Computed values

According to DFT (r2SCAN), Ni31Ir [I4/mmm, no. 139] has a volumetric mass density of 9.79 g/cm³, an E_hull (compound itself excluded from the hull) of 2 meV atom⁻¹, a cohesive energy of the solid of 4.73 eV atom⁻¹ and a density of states at the Fermi level of 1.13 per eV per atom.

According to DFT (r2SCAN), Nd2NiRuO6 [P21/c, no. 14] has an atomic volume of 12 Å^3/atom.